Simulation summary

amorphous In-Ga oxide (In:Ga = 1:2), 18 O atoms (those within 4 Å of the defect) at an O vacancy holding two H (charge 0; as two H on metals; the missing O was bonded to 2 Ga; nearest metals Ga at 1.7 Å, Ga at 1.9 Å, Ga at 2.6 Å, In at 3.4 Å and In at 3.5 Å)
functional: r2SCAN
remark: not checked against measurements; a learned potential made the glass; includes a lasting rearrangement of the glass
mean O 1s ΔBE (initial state, same atoms, defective minus defect-free): 0.04 eV

In-Ga-O in the amorphous phase (In:Ga at. ratio 2:1), 13 O atoms (those within 4 Å of the defect) at an O vacancy (charge 0; the missing O was bonded to 2 In and 1 Ga; nearest metals Ga at 1.6 Å, In at 2.0 Å, In at 2.6 Å, In at 3.1 Å and In at 3.4 Å)
functional: r2SCAN
remark: not checked against measurements; a learned potential made the glass
mean O 1s ΔBE (initial state, same atoms, defective minus defect-free): 0.06 eV

amorphous InGaZnO4, 19 O atoms (those within 4 Å of the defect) at an O vacancy with one H 2.3 Å away (charge -1; as H on metal; the missing O was bonded to 3 In and 1 Ga; the metals nearest to the vacant site are In at 1.9 Å, In at 1.9 Å, Ga at 2.1 Å, In at 2.6 Å and Ga at 3.6 Å)
functional: r2SCAN
remark: not checked against measurements; a learned potential made the glass; it may ionize in a larger cell; metals trap two of the electrons, and in HSE06 such forms are almost never as stable as charge +1; without the cell's charged background, about 0.2 eV higher per unit of positive charge
mean O 1s ΔBE (initial state, same atoms, defective minus defect-free): 0.06 eV

amorphous In-Ga-Zn oxide (In:Ga:Zn = 2:3:1), 12 non-hydroxyl O atoms (those within 4 Å of the defect) at interstitial H (charge +1; as a hydroxyl; nearest metals Ga at 2.3 Å, Ga at 2.5 Å, Ga at 2.5 Å, Ga at 2.9 Å and Zn at 3.0 Å)
functional: r2SCAN
remark: not checked against measurements; a learned potential made the glass; includes a lasting rearrangement of the glass; without the cell's charged background, about 0.2 eV higher per unit of positive charge
mean O 1s ΔBE (initial state, same atoms, defective minus defect-free): 0.18 eV